Simulation summary

Calculations on the (100) surface of orthorhombic CaVO3 (Pnma) (10.6 Å film) with r2SCAN yield a mean distance to the nearest neighbour of 1.928 Å, a distance between the film's outermost nuclei of 10.20 Å and a shortest distance between two atoms of 1.695 Å.
With PBEsol, we obtain for a (100)-oriented film of VRh8 (parent-cubic {110} orientation, thickness of about 8 Å, with replacement of the outermost rhodium by cobalt) (remark: doubtful) a mean distance to the nearest neighbour of 2.452 Å, a height between the outermost atoms of 6.280 Å and a distance from a replaced site to the nearest atom of the rest of the film of 2.407 Å.